- α-cristobalite SiO2(101) surface with a coverage of 4.9 F/nm², etch step (*O)3SiF + H2O(g) → (*O)2SiF(OH) + *OH (H2O breaking the Si-O back bond), in-plane cell area of 1.63 nm²: HSE06-D3(BJ)//r²SCAN+rVV10 (remark: not checked against measurements) reactant adsorption energy (negative if bound) -0.26 eV, reaction energy from separated reactants to product 0.43 eV, reaction energy ΔE at the best site identified (product minus isolated reactants) -0.05 eV
- Si(100)-(2×1), with one Cl on each dimer atom, etch step (*Si)2GeCl2 + Cl2(g) → (*Si)GeCl3 + *SiCl (Cl2 breaking the Ge-Si back bond; once the site has reacted with 1 Cl2; Ge in place of the reacting Si atom), 1.18 nm² cell: RPBE//r²SCAN+rVV10 (remark: not checked against measurements; includes the strain of a crowded layer) adsorption energy before reaction (negative if bound) 0.09 eV, reaction energy from the separated reactants to the product -1.13 eV
- 2×1-reconstructed Si(001), otherwise H-terminated, reaction Si2H6(g) → SiH3* + SiH3* (dissociative adsorption; SiH3 goes to the Si atom and SiH3 to the Ge atom) at the two atoms of one dimer (bare Si and bare Ge), surface supercell of 2.36 nm²: ωB97M-V//r²SCAN+rVV10 with a CCSD(T) cluster correction (remark: not checked against measurements) adsorption energy before reaction (negative if bound) -0.57 eV, reaction energy relative to the separated reactants -2.55 eV
- hydrogen-terminated Ge(001)-2×1 surface, reaction BCl3(g) + H* → BCl2* + HCl(g) (exchange with a surface group; the two bonds swap partners) at a surface Ge atom, surface supercell of 2.56 nm²: RPBE//r²SCAN+rVV10 (remark: not checked against measurements) adsorption energy before reaction (negative if bound) 0.48 eV, ΔE_rxn from the separated reactants to the separated products 0.75 eV, E(adsorbed products) − E(separated reactants), before desorption 0.90 eV, energy needed to release the adsorbed product into the gas phase -0.15 eV